{"compound": "Co4HfZrSi4", "space_group": "C2/m", "system": "(100) in-plane biaxial strain of +1.5%, no out-of-plane cell relaxation", "method": "PBEsol", "electronic density of states near the Fermi level (within about 0.2 eV) [states/eV per atom]": 0.591}
{"compound": "Ti3Hf2C2N3", "space_group": "Imm2", "system": "+2% biaxial strain in the (001) plane", "method": "PBE", "electronic density of states near the Fermi level (within about 0.2 eV) [states/eV per atom]": 0.349, "E_strained − E_unstrained [meV atom⁻¹]": 14.21, "mean in-plane normal stress in the tension-positive convention [GPa]": 10.54}
{"compound": "Pd6GeBi", "space_group": "R-3m", "system": "biaxially strained by +3% in the (0001) plane", "method": "r²SCAN", "electronic density of states near the Fermi level (within about 0.2 eV) [states/eV per atom]": 0.550, "mean in-plane normal stress in the tension-positive convention [GPa]": 6.279}
{"compound": "Ni6SbTe2", "space_group": "I4mm", "method": "LDA", "electronic density of states near the Fermi level (within about 0.2 eV) [states/eV per atom]": 0.686}